First-principles data

formula & case & method & calculated direct gap Eg,dir [eV] \\
\hline
gallium(II) sulfide & two-dimensional structure, uniaxial strain εyy = -0.8%, y in-plane and ⊥ shortest lattice vector & HSE06@PBE & 3.497 \\